According to r²SCAN+rVV10, the ligand transfer F* + Al(CH3)3 → CH3* + AlF(CH3)2, which hands CH3 to a top Zn atom (originally bonded to 4 F and 1 O) on fluorinated (10-10) facet of wurtzite-phase ZnO carrying 11.9 F per square nanometre (1.34 nm² cell) (remark: the saddle may be that of another motion; the surface is metastable, as it has a lower form) has a C-Zn distance at the transition state (a bond that the reaction forms) of 1.99 Å, a Al-F distance at the transition state (a bond that the reaction forms) of 1.76 Å, a Al-C distance at the transition state (a bond that the reaction breaks) of 2.32 Å, a F-Zn distance at the transition state (a bond that the reaction breaks) of 2.61 Å and a lower bound on the transition state's imaginary frequency of 27 cm-1.